crystal	case	functional	remark	result
substrate-free ZrO2 film 6 cation layers thick, cut parallel to the (101) plane of the tetragonal P42/nmc crystal	indexed to lattice parameters 3.6, 3.6 and 5.2 Å, clean slab, each 45 Å² surface cell containing 1 O vacancy and 1 Sr on second-cation-layer Zr sites	LDA on r²SCAN+rVV10 geometries	not checked against measurements	dopant solution energy (rocksalt SrO consumed, monoclinic ZrO2 formed) -0.595 eV per Sr; ΔE_vac(doped) − ΔE_vac(undoped) with ΔE_vac taken as dopant-side face minus far face -0.79 eV
slab model of the monoclinic Hf0.5Zr0.5O2 (-111) surface (P21/c, free-standing, 6 cation layers)	Hf and Zr in alternate planes, bare, doped with 1 Sr for Hf and 1 O vacancy per 44 Å² cell, dopants in the outermost cation layer	PBEsol on r²SCAN+rVV10 geometries	not checked against measurements	dopant solution energy (rocksalt SrO consumed, monoclinic HfO2 formed) -0.899 eV per Sr; ΔE_vac(doped) − ΔE_vac(undoped) with ΔE_vac taken as dopant-side face minus far face -1.25 eV